When a surface Rh atom (bonded to 9 Rh, and to O of the adsorbate; 0.1 Å above the adsorbate-free surface's top heavy atom; one of 2 alike) beside intact adsorbed acetylacetone (enol) on bare Rh(111) slab (coverage 1.01 per nm²) is calculated with PBEsol ΔSCF on r2SCAN+rVV10 geometries (remark: its lab check passed, but had no case like this), the binding energy of the Rh 3d5/2 photoemission line (zero at the Fermi level, calibrated using one measured line) is 306.86 eV and the Rh 3d5/2 CLS relative to the substrate component is -0.36 eV.